Q: What does r2SCAN give for a (010)-oriented ZnBeSe2 surface [Pna2_1, No. 33]?
A: The surface energy is 0.42 J m⁻².

Q: What does r2SCAN give for a (02-21)-oriented Cu2Al2Ge surface [P-3m1, No. 164]?
A: The surface energy is 0.68 J m⁻².

Q: What does r2SCAN give for the (101) surface of Ca2La3N4 [C2/m]?
A: The surface energy is 0.58 J m⁻².

Q: What does r2SCAN give for a (21-30)-oriented MgZn7O8 surface [P3m1, No. 156]?
A: The surface energy is 1.22 J m⁻².

Q: What does r2SCAN give for a (001)-oriented Ag5Au2In5(SO4)12 surface [P-1, No. 2]?
A: The surface energy is 0.32 J m⁻².

Task: estimate the r²SCAN+rVV10 result for a (201)-oriented surface of Mg2AlO2(BO3) [Pbam, No. 55] (remark: may be polar).
Answer: surface energy 1.75 J m⁻²

Task: estimate the r2SCAN result for a (31-1)-oriented Ca2V3O8 surface [C2/m, No. 12].
Answer: surface energy 0.64 J m⁻²

Task: estimate the r2SCAN result for the (100) surface of Cu2ZnSiSe2S2 [C2].
Answer: surface energy 0.43 J m⁻²

Q: What does r²SCAN+rVV10 give for a (10-2)-oriented Ni3IrGe4 surface [Pm, No. 6] (nonmagnetic calculation)?
A: The surface energy is 1.98 J m⁻².

Q: What does r2SCAN give for a (20-1)-oriented Sc2Ti2O7 surface [C2/m, No. 12]?
A: The surface energy is 1.10 J m⁻².

Q: What does r2SCAN give for a (210)-oriented Mn2HfAl surface [Fm-3m, No. 225] (remark: perhaps lowered by a distortion)?
A: The surface energy is 1.79 J m⁻².

Q: What does r2SCAN give for a (11-23)-oriented Al3O3N surface [R-3m, No. 166] (remark: may be polar)?
A: The surface energy is 2.49 J m⁻².

Q: What does LDA give for the (10-10) surface of CdScHf2N2 [P63/mmc]?
A: The surface energy is 1.85 J m⁻².

Task: estimate the r2SCAN result for a (110)-oriented ReGaSi surface [Fdd2, No. 43].
Answer: surface energy 1.98 J m⁻²

Task: estimate the r2SCAN result for the (100) surface of Ag2Hg2InV3O12 [Cc] (remark: may be polar).
Answer: surface energy 0.57 J m⁻²

Task: estimate the PBEsol result for a (110)-oriented HfZn surface [Cmcm, No. 63].
Answer: surface energy 1.93 J m⁻²